a-SiO₂ surface covered with fluorine at 4.1 atoms/nm², (dimethylamino)trimethylsilane adsorbed, 1.45 nm² supercell by transition-state theory on HSE06-D3(BJ)//r²SCAN+rVV10 (remark: not checked against measurements; one patch of a glass that a learned potential made; the slab has a lower form) => Arrhenius E_des for intact molecular desorption at 250 °C 0.64 eV, log10 k_des (k_des in s⁻¹) for desorption of the intact molecule at 150 °C 10.3, log10 k_des (k_des in s⁻¹) for desorption of the intact molecule at 250 °C 11.8, log10 k_des (k_des in s⁻¹) for desorption of the intact molecule at 350 °C 12.7
bare Mo(110), triethylaluminium adsorbed on a full inhibitor layer of (dimethylamino)trimethylsilane (bound by SiMe3(NMe2) → SiC5H14N* + ½ H2; 2.0 per nm²), less one molecule per cell,, 1.54 nm² cell by transition-state theory on optB88-vdW//r²SCAN+rVV10 (remark: not checked against measurements; with estimated vibrations) => Arrhenius E_des for intact molecular desorption at 250 °C 2.37 eV, log10 k_des (k_des in s⁻¹) for desorption of the intact molecule at 150 °C -8.3, log10 k_des (k_des in s⁻¹) for desorption of the intact molecule at 250 °C -2.9, log10 k_des (k_des in s⁻¹) for desorption of the intact molecule at 350 °C 0.7